Calculated properties

| compound | symmetry | method | result |
|---|---|---|---|
| YPd5Ga2 | Immm, #71 | DFT-r2SCAN | unscreened plasma energy of free electrons 4.53 eV; least unscreened plasma energy over polarisations 3.60 eV; plasmonic quality −ε1/ε2 at 633 nm 0.25; sunlight absorbed by an opaque piece 38 %; daylight through a 10 nm film 21 %; width of hyperbolic range 0.00 eV |
| Cs3FeF6 | Fm-3m, #225 | r2SCAN+U | density 4.44 g/cm³ |
| Bi6MnSe10 | R-3m, #166 | r2SCAN+rVV10 | volume 27.9 Å³/atom |
| CsNaSeO4 | P63 | DFT-r2SCAN | volume 20.4 Å³/atom |
| Cs3NaZn2Sn2 | Pm | DFT-r2SCAN | electron density of states mass 1.6 m_e; effective density of conduction states at 300 K 5.2e+19 per cm³; distance to the next conduction band 0.52 eV; hole mass 1.7 m_e; hole density of states mass 2.0 m_e; effective density of valence states at 300 K 7.3e+19 per cm³ |
| Ti2Pd5Pt | Pbam | DFT-r2SCAN | colour CIELAB (L*) 86; colour CIELAB (a*) -2; colour CIELAB (b*) 8; colour CIELAB (C*) 8 |
| Hf2FeSi2 | P4/mbm, #127 | DFT-r2SCAN | field gradient Vzz (Si) -1.81 ×10²¹ V/m²; field gradient's asymmetry (Si) 0.90 |
| Cs3KTe2 | P-4m2 | r2SCAN+rVV10 | field gradient Vzz (K) 0.27 ×10²¹ V/m²; field gradient's asymmetry (K) 0.00; quadrupole coupling size (K) 0.399 MHz; highest NQR line (K) 0.199 MHz; field gradient Vzz (Te) 5.40 ×10²¹ V/m²; field gradient's asymmetry (Te) 0.98 |
| MnAu2Zn3 | Cmmm, #65 | DFT-r2SCAN | volume 15.2 Å³/atom |
| Sr6Sn2Si | P-62m, #189 | DFT-r2SCAN | states at the Fermi level 0.016 per eV per atom |
| Pd3Pt2Au3 | Immm | DFT-r2SCAN | plasma frequency 5.43 eV; rms Fermi velocity 4.21 ×10⁵ m/s; resistivity times mean free path 9.07 ×10⁻¹⁶ Ω m²; lowest plasma frequency 4.99 eV; highest plasma frequency 5.68 eV; resistivity times mean free path along best axis 8.58 ×10⁻¹⁶ Ω m² |
| K3Ag3Ta2Se8 | C2/c | r2SCAN+rVV10 | nearest neighbours (Ta–Se) 2.39 Å; nearest neighbours (Ag–Se) 2.62 Å; nearest neighbours (K–Se) 3.34 Å |
| Ge2V2O7 | C2/c, #15 | r2SCAN+U shifted to the HSE06 gap | onset of direct absorption at 1 per μm 3.48 eV; calculated onset above band gap 0.00 eV; onset of direct absorption at 10 per μm 4.10 eV; direct absorption at 589 nm 0.00 per μm; efficiency of an ideal solar cell 0.5 μm thick by direct absorption 1.2 % |
| Sc3Mg | P63/mmc, #194 | DFT-r2SCAN | unscreened plasma energy of free electrons 2.66 eV; least unscreened plasma energy over polarisations 2.30 eV; lowest plasmon 12.27 eV; sunlight absorbed by an opaque piece 44 %; daylight through a 10 nm film 29 %; width of hyperbolic range 0.00 eV |
| RhPt2Cu | Cmmm | DFT-r2SCAN | formation energy -0.12 eV/atom |
| MgZrSe3 | P21/m, #11 | r2SCAN+rVV10 | hole mass (at 5° from the normal to the ab plane) 0.25 m_e; hole mass (along b) 0.98 m_e; hole mass (at 5° from a) 1.2 m_e |
| La3AsO3 | R-3, #148 | DFT-r2SCAN | mean Bader charge (La) 1.96 e; mean Bader charge (As) -1.72 e; mean Bader charge (O) -1.38 e |
| Mg2Co3Cu | R-3m, #166 | DFT-r2SCAN | nearest neighbours (Co–Co) 2.38 Å; nearest neighbours (Co–Cu) 2.48 Å; nearest neighbours (Mg–Cu) 2.80 Å |
| Ce(CN2)F | Cmcm, #63 | DFT-r2SCAN | electron effective mass 33.00 m_e |
| Y2(CO3)2(C2O4)·2H2O | Cmcm, #63 | DFT-HSE06 | calculated band gap 5.41 eV |
| Ba2RhAuGa | P4/nmm | DFT-r2SCAN | unscreened plasma energy of free electrons 2.35 eV; least unscreened plasma energy over polarisations 1.52 eV; lowest plasmon 9.53 eV; plasmonic quality −ε1/ε2 at 633 nm 0.52; sunlight absorbed by an opaque piece 46 %; daylight through a 10 nm film 45 % |
| Cs2Co3S4 | P63/mmc, #194 | DFT-r2SCAN | magnetic moment 0.00 μB/atom |
| Nb2Ir2GaSb | I-42d, #122 | r2SCAN with spin–orbit coupling | valence spin splitting 0.00 meV; valence spin splitting coefficient α 0.08 eV Å; conduction spin splitting 0.00 meV |
| GdRhZn | Pnma, #62 | DFT-r2SCAN | shear modulus 31.2 GPa; Young's modulus 85.2 GPa; Poisson ratio 0.37; density 9.51 g/cm³; hydrostatic bulk modulus 106 GPa; universal anisotropy index 0.66 |